CsLiI2 (space group P4/nmm), neutral I interstitial, 64-atom cell, from the pure elements; PBEsol; E_f: 0.9 eV
tetragonal Ni9TiSc2 (space group P4/mmm), neutral Ni antisite on the Ti site, 48-atom cell, from the pure elements; MACE-MPA-0 (machine-learned potential); E_f: 2.4 eV